Sc5AlN6 in Pmmm, neutral O interstitial, 48-atom cell, from the pure elements | SevenNet-l3i5 (machine-learned potential) | E_form: 0.24 eV
Co5Se8 in I-4m2, neutral Se-on-Co antisite (4-fold site), 26-atom cell, Se-rich | PBEsol | E_form: 1.35 eV